Calculated properties

HSE06-D3(BJ)//r²SCAN+rVV10 with a CCSD(T) cluster correction run on OH-covered a-SiO2 with 4.1 OH sites per nm², reaction O-H* + SiH3(NiPr2) → O-SiH2(NiPr2)* + H2 (first ligand exchange), 1.45 nm² cell (remark: not checked against measurements; one patch of a glass that a learned potential made) finished: reactant adsorption energy (negative if bound) = -0.94 eV, reaction energy after byproduct desorption, relative to the separated reactants = -1.78 eV, reaction energy from isolated reactants to adsorbed products (before desorption) = -1.55 eV
ωB97M-V//r²SCAN+rVV10 with a CCSD(T) cluster correction run on Si(001)-(2×1):H at an in-plane strain of +1.5%, reaction GeH4(g) + H* → GeH3* + H2(g) (exchange with a surface group; the molecule's Ge atom gives one of its own H atoms to the leaving group, and takes the surface's) at a surface Si atom, 2.44 nm² cell (remark: not checked against measurements) finished: adsorption energy before reaction (negative if bound) = -0.27 eV, net reaction energy including product desorption, from separated reactants to separated products = -0.30 eV, reaction energy from separated reactants to adsorbed products, before desorption = -0.33 eV, E_des of the gaseous product = 0.04 eV